Computed values

La₂Rh₄AgAs₃ (P-4m2), neutral V_Rh (site 2 of 3), 30-atom cell | DFT-r2SCAN | average outward movement of the atoms coordinating the defect site: -0.086 angstrom | maximum host-atom displacement Δr_max: 0.206 angstrom
Ni3Al8 (C2/m), neutral Ni vacancy (next to 11 Al and 1 Ni), 33-atom cell | DFT-PBEsol | average outward movement of the atoms coordinating the defect site: 0.011 angstrom | maximum host-atom displacement Δr_max: 0.104 angstrom